Simulation summary

When the abstraction reaction InCl3 + CH3 → InCl2 + CH3Cl in the gas phase is calculated with ωB97M-V//ωB97X-D3(BJ), the Eckart tunnelling correction κ for the highest-energy TS at 100 °C is 1.2, the Eckart tunnelling correction κ for the highest-energy TS at 200 °C is 1.1, the Eckart tunnelling correction κ for the highest-energy TS at 300 °C is 1.1 and the Eckart tunnelling correction κ for the highest-energy TS at 400 °C is 1.1.
We ran r²SCAN+rVV10 on a C atom (in a molecule with no bond to the surface; bonded to H, O and 2 C) of intact adsorbed iPrOH on amorphous SiO2 with 4.1 OH groups/nm² (surface coverage 0.69 nm⁻²) (remark: one small patch, and a learned potential made the glass; the surface is metastable, as it has a lower form) and found that its C-H bond distance is 1.10 Å, its C-O bond distance is 1.45 Å, its smallest bond length d(C–C) is 1.51 Å, its longest C-C bond distance is 1.52 Å and its vertical offset Δz from the highest non-H atom of the pre-adsorption surface is 0.1 Å.
We ran r²SCAN on an In atom (bonded to 4 O and 1 H; to 5 O without the defect; 2.32 Å from the defect) at interstitial H (charge -1; as H on metal; nearest metals In at 2.0 Å, In at 2.0 Å, In at 2.3 Å, Zn at 3.0 Å and Zn at 3.0 Å) in amorphous phase of In-Ga-Zn-O with 4:2:3 cation stoichiometry (remark: not checked against measurements; a learned potential made the glass; usually not the lowest form at this charge; includes a lasting rearrangement of the glass; without the cell's charged background, about 0.2 eV higher per unit of positive charge; with the core hole its sign may differ) and found that its initial-state In 1s binding energy relative to the average for indium in the defect-free film is 0.28 eV and its In 1s BE shift (initial state only, same atom, defective minus pristine) is 0.17 eV.
We ran r²SCAN+rVV10 on SiH3(NMe2) on the adsorbate-free Rh(111) surface (coverage 1.01 per nm², reacted: split into SiC2H6N (on Rh) and 3 × H (on Rh), 3 Si-H bonds opened) and found that its d_min(Si_ads-Rh_surf) is 2.27 Å and its d_min(H_ads-Rh_surf) is 1.77 Å.
We ran RPBE on rescaled r²SCAN geometries on a freestanding 0.18 nm thick membrane with (010) surface orientation, made of titanium monosilicide (space group Pnma) (thickness of 1 atomic plane) (remark: this method missed its lab check on elements' work functions; partly reconstructed from the ideal cut; counted from a Fermi level inside its gap) and found that its electron work function is 4.16 eV.
When interstitial N at the tetragonal MoSi2(110)/Si-terminated 3C-SiC(111) coincidence interface (Γ = 1/0.71 atoms/nm², 4:9 interface supercell, twisted by 0.1°, SiC lattice strained -2% and -2.3%) is calculated with PBEsol (remark: not checked against measurements; an idealized interface, with no sites tried inside the SiC), the E_seg,min (bulk interstitial reference in MoSi2, negative = bound) is -4.19 eV.
When V_O + S near the interface of a-HfO2 on a-In3GaZn2O8 (z = 0.5 Å into amorphous In3GaZn2O8, with z = 0 at interface 1) is calculated with TASK (remark: one site in one model; shallow levels aren't counted; includes a wider rearrangement of the stack), the energetically favored charge state with the Fermi level at the top of the valence band of amorphous In3GaZn2O8 is 4 e and the stable charge state at the CBM of amorphous In3GaZn2O8 is 0.00 e.
When gaseous TaO(NH2) (name: amidooxotantalum) is calculated with ωB97M-V without VV10//ωB97X-D3(BJ) (remark: spin-contaminated), the μ_tot is 3.52 D.
When an interstitial O2 molecule in amorphous In-Ga-Zn oxide (In:Ga:Zn = 5:1:3) is calculated with HSE06 (remark: a learned potential made the glass; not checked against measurements, and a related check on crystals missed; the sites that gave a value needn't be typical), the standard deviation of the transition level ε(0/-2) over void-adjacent sites is 0.34 eV.
We ran LAK on r²SCAN geometries on an O atom (bonded to 2 Ga and 1 Zn at 1.79 to 1.91 Å) in a-InGaZnO4 at a low density of 5.24 g/cm³ (pristine structure from quench run 3) (remark: such values missed their lab check; a learned potential made the glass) and found that its ¹⁷O quadrupolar coupling constant C_Q is 3.34 MHz.
We ran r²SCAN on an O atom (bonded to 1 Ga and 3 Zn; 3.93 Å from the defect) at interstitial H (charge -1; as H on metal; nearest metals Zn at 1.7 Å, In at 1.9 Å, Zn at 2.3 Å, Zn at 2.9 Å and Ga at 3.1 Å) in amorphous phase of In-Ga-Zn-O with 1:1:2 cation stoichiometry (remark: such values missed their lab check; a learned potential made the glass; usually not the lowest form at this charge; includes a lasting rearrangement of the glass; the sign means little, as η is near 1) and found that its ¹⁷O quadrupolar coupling constant C_Q is -2.40 MHz and its quadrupolar asymmetry is 0.97.
We ran LDA on r²SCAN geometries on slip by 1/2[1-10] on (111) in BN (space group F-43m) (in the shuffle set, with 10×10²⁰ free electrons per cm³) (remark: not checked against measurements) and found that its γ_usf, relaxed parallel as well as perpendicular to the slip plane is 6315 mJ/m².
When Y on Ga's site in beta-Ga2O3 (space group C2/m) (octahedral Ga site, neutral) is calculated with PBEsol, the distance between Y and its 3 nearest O neighbours is 2.14 Å, the force constant k of the Y–O stretch (3 nearest O atoms) is 8.7 eV/Å², the Y–O distance (4th nearest O atom) is 2.25 Å, the spring constant along the line from yttrium to the 4th closest oxygen atom is 4.7 eV/Å², the Y–O distance (5th to 6th nearest O atoms) is 2.28 Å and the bond-stretching force constant k between Y and its 5th through 6th closest O atoms is 3.7 eV/Å².
We ran binary-encounter-Bethe (BEB) theory on Hartree-Fock orbitals with an ωB97M-V threshold on gaseous Cr(CO)2 (name: dicarbonylchromium) (remark: not checked against measurements; Hartree-Fock's electronic state may differ from DFT's; spin-contaminated) and found that its electron-impact total ionization cross section (TICS) at 50 eV is 8.43 Å², its electron-impact total ionization cross section (TICS) at 70 eV is 9.22 Å², its electron-impact total ionization cross section (TICS) at 100 eV is 9.35 Å², its electron-impact total ionization cross section (TICS) at 200 eV is 8.02 Å², its electron-impact total ionization cross section (TICS) at 500 eV is 5.07 Å² and its electron-impact total ionization cross section (TICS) at 1000 eV is 3.17 Å².
When the aqueous cleavage of the Si-Si bond of Si(OH)3-SiH3 (a cluster model of silicon) by HF with acetic acid (3 further explicit waters, etchant at 1 mol/L, its parts already together, associative path) is calculated with PBE0-D3(BJ)/SMD//B3LYP-D4 (remark: this method missed its lab check), the Gibbs free energy of association of the separated reactants into the reactant complex at 25 °C is 10.6 kJ mol⁻¹, the ΔG of TS1 for Si-F bond formation at 25 °C with respect to the separate reactants is 51.0 kJ mol⁻¹, the ΔG(INT) vs. separated reactants (adduct, 25 °C) is 39.1 kJ mol⁻¹, the free-energy change at 25 °C on going from the separated reactants to the second transition state (in which Si–Si breaks and H is transferred) is 70.1 kJ mol⁻¹ and the Gibbs energy ΔG of the post-reactive complex relative to the reactants at infinite separation (25 °C) is -100.5 kJ mol⁻¹.
When tetragonal palladium monoxide (geometry optimized at the r²SCAN level) is calculated with LAK + Boltzmann transport with a constant mean free path (remark: the same calculation in r2SCAN missed its lab check; it has a gap, or nearly one, in some functional, so may be no metal; the mean Hall coefficient's sign depends on the scattering that is assumed), the apparent carrier conc. n_Hall at 295 K (from magnitude of avg. RH) is 1.64 ×10²² cm⁻³ and the Hall mobility μH at 295 K per nanometer of mean free path is 0.409 cm²/Vs.
We ran B3LYP-D4/C-PCM on the first intermediate in the aqueous cleavage of the Si-Si bond of Si(OH)-Si across the dimer of a nine-atom cage cut from Si(100) and capped with H (a cluster model of silicon) by HF (3 further explicit waters, etchant at 1 mol/L, associative path; at this point: adduct) and found that its internuclear distance of the scissile Si–Si bond to the leaving group is 2.389 Å, its interatomic distance between Si and F in the new bond is 1.879 Å and its entering group–reaction centre–leaving group bond angle is 86 degrees.
When InMe3 adsorbed on Ge(100)-(2×1), with one Cl on each dimer atom (coverage 0.78 × 10¹⁴ cm⁻², molecular state) is calculated with ωB97M-V//r²SCAN+rVV10 (remark: not checked against measurements; at best metastable, as a reacted form is lower in r2SCAN+rVV10), the adsorption energy, defined as E(adsorbate/surface) − E(surface) − E(free adsorbate) is -0.43 eV.
We ran harmonic transition-state theory on rev-vdW-DF2 on the reaction N2* → 2 N* on Si-terminated HfSi(210) (axes b < c < a) (remark: this method missed its lab check on barriers) and found that its lg(k_fwd/s⁻¹) at 200 °C is 4.1, its lg(k_fwd/s⁻¹) at 300 °C is 5.3, its lg(k_fwd/s⁻¹) at 400 °C is 6.2, its common logarithm of the rate constant of the back reaction in s⁻¹ per site, at 300 °C and unit coverages is -10.1 and its log10 of the reaction probability per incident gas molecule at 300 °C is -3.6.
We ran rev-vdW-DF2 on an ordered monolayer of the phosphonic acid C12H27O3P (R-PO(OH)2 → RPO3H* + ½ H2, R = dodecyl) on bare Cu(100) surface (coverage 5.26 molecules nm⁻², 2 per surface cell) (remark: this kind of calculation missed its lab check; such tilts were far too large; a proton has passed between the heads, so the equation gives their average form) and found that its mean tilt angle θ of the tails relative to the surface normal is 23.5 degrees.
When c-C5H6/CoSi(100) (Co/Si-terminated) is calculated with rev-vdW-DF2 (remark: this method missed its lab check), the energy of adsorption (negative = exothermic) is -1.57 eV and the formation energy relative to CH4(g) and H2(g) is 4.43 eV.
We ran optB88-vdW//rev-vdW-DF2 on ditungsten nitride (space group R-3m) (remark: not checked against measurements) and found that its ΔGf(200 °C) from W(s) and N2(g, 1 bar), harmonic approximation is -0.134 eV per atom, its ΔGf(300 °C) from W(s) and N2(g, 1 bar), harmonic approximation is -0.105 eV per atom and its ΔGf(400 °C) from W(s) and N2(g, 1 bar), harmonic approximation is -0.077 eV per atom.
We ran ωB97M-V/SMD//B3LYP-D4 on aqueous-phase Si–O bond scission in the SiO2 cluster model SiF3-OSi(OH)3 by HF in the presence of HCl (explicit solvation by 3 extra waters, 1 molar etchant in preassociated form, associative channel) (remark: this method missed its lab check) and found that its maximum Gibbs energy rise from the reactants or any minimum to a later transition state at 25 °C is 27.9 kJ mol⁻¹ and its log10 of the Eyring rate constant per bond (s⁻¹) at 25 °C and 1 M preassociated etchant is 7.9.
We ran HSE06//r²SCAN+rVV10 on the reaction OH(surface) + 1/2 F2(g) → F(surface) + 1/2 O2(g) + 1/2 H2(g) on hydroxylated bixbyite In2O3 (111) slab, 3.4 bridging OH per nm², 3.4 OH per nm² replaced by F (surface unit cell of 1.78 nm²) (remark: not checked against measurements) and found that its avg. reaction energy, zero to current coverage is -0.62 eV.
We ran one-shot HSE06 on r²SCAN+rVV10 orbitals and geometries on an unsupported 8-cation-layer (011) slab cleaved from ferroelectric o-ZrO2 (Pca21) (top and bottom surfaces each with 3 NH replacing oxygen per 38 Å² cell, polar direction c) (remark: this method missed its lab check; it may have no barrier to the lower form; sensitive to the arrangement of H; only metastable; the k-mesh can miss a band edge) and found that its ionization energy from the bulk VBM at the positive polar surface is 5.79 eV and its ionization energy from the bulk VBM at the negative polar surface is 6.81 eV.
When Ag migration by the interstitial mechanism in HfO2 (space group Pca21) (path: the lowest for long-range travel along one line, charge +1) is calculated with r²SCAN (remark: not checked against measurements), the migration energy barrier is 1.25 eV.
We ran LAK on r²SCAN geometries on an In atom (bonded to 6 O; 2.83 Å from the defect) at an O vacancy holding two H (charge +2; as one H on metal and a hydroxyl; the missing O was bonded to 2 In, 1 Ga and 1 Zn; nearest metals In at 1.6 Å, Ga at 2.4 Å, In at 2.5 Å, Zn at 2.8 Å and In at 3.7 Å) in amorphous In-Ga-Zn oxide (In:Ga:Zn = 4:1:1) (remark: such values missed their lab check, which had only other elements; a learned potential made the glass) and found that its ¹¹⁵In C_Q is 176 MHz.
When vacant O site near the boundary between non-crystalline Al2O3 and non-crystalline In3GaZn2O8 (a-Al2O3 side, 0.4 Å from interface 1, site with 3 Al nearest neighbors) is calculated with HISS (remark: one site in one model; shallow levels aren't counted; a lower structure may be missing), the equilibrium charge state over the entire bandgap of amorphous In3GaZn2O8 is 2 e.
We ran ωB97M-V/SMD//B3LYP-D4 on the aqueous oxidation of the Si-Si bond of SiH(GeH3)2-SiH3 (a cluster model of SiGe) by HO2⁻ (reactants plus 3 explicit H2O, etchant conc. 1 M, multistep oxidative route) (remark: this method missed its lab check) and found that its Gibbs free energy of association of the separated reactants into the reactant complex at 25 °C is 26.7 kJ mol⁻¹, its ΔG of TS1 for Si-O bond formation at 25 °C with respect to the separate reactants is 36.2 kJ mol⁻¹, its Gibbs energy change on forming the intermediate (bond not yet broken) from the isolated reactants at 25 °C is 17.8 kJ mol⁻¹, its relative free energy ΔG of transition state 2 (Si–O formation with rupture of Si–Si and O–O) at 25 °C with the separated reactants taken as zero is 55.6 kJ mol⁻¹ and its Gibbs energy ΔG of the post-reactive complex relative to the reactants at infinite separation (25 °C) is -482.9 kJ mol⁻¹.
We ran harmonic transition-state theory on RPBE//rev-vdW-DF2 on the reaction Ni(iPr-amd)2* + H* → Ni(iPr-amd)* + HiPr-amd* on Ni/Si-terminated NiSi(111) (HiPr-amd: N,N'-diisopropylacetamidine, iPr-amd: N,N'-diisopropylacetamidinate) (remark: the path may rise further; the barrier may be far too high, as the path may not begin at the reactant's lowest pose; only an estimate, as no saddle converged) and found that its log₁₀(k1/s⁻¹), forward step, per site with θ = 1 for each adsorbed reactant, T = 200 °C is -7.5, its log₁₀(k1/s⁻¹), forward step, per site with θ = 1 for each adsorbed reactant, T = 300 °C is -4.1, its log₁₀(k1/s⁻¹), forward step, per site with θ = 1 for each adsorbed reactant, T = 400 °C is -1.7 and its common logarithm of the rate constant of the back reaction in s⁻¹ per site, at 300 °C and unit coverages is -26.1.
When CH2CHC* → CHCHC* + H* on Mo(110) is calculated with rev-vdW-DF2 (remark: this method missed its lab check), the barrier height from the adsorbed reactant to the transition state is 0.44 eV.
When the reaction Si-N + HBr → Si-Br + H-N of one molecule with one Si-N bond in Si2N2O (amorphous) (lowest located in a site search for this bond type) is calculated with PBE0-D3(BJ) on r²SCAN+rVV10 geometries (remark: the same calculation in r2SCAN+rVV10 missed its lab check on reaction energies; a learned potential made the glass), the reaction energy relative to the gas-phase molecule and the pristine glass (negative = exothermic) is -1.22 eV.